Computed values

Ba<sub>2</sub>PdCuN (P4/mmm, #123) by SCAN+rVV10 => density of states within about 0.4 eV of the Fermi level 0.254 states/eV per atom
Sr<sub>2</sub>Ag<sub>4</sub>BiSb<sub>3</sub> (P-4m2, #115), Pb dopant on a Sb site (4-fold site), 1 in every 12 substituted by DFT (r2SCAN) => density of states within about 0.4 eV of the Fermi level 0.237 states/eV per atom
Te (tellurium) (Pm-3m, #221), substitutional In, 1 in every 64 substituted by r²SCAN+rVV10 => density of states within about 0.4 eV of the Fermi level 0.558 states/eV per atom
Ge<sub>6</sub>Si<sub>5</sub>C<sub>3</sub> (Cm, #8), N dopant on a C site (next to 4 Ge), 1 in every 6 substituted by DFT (LDA) => density of states within about 0.4 eV of the Fermi level 0.112 states/eV per atom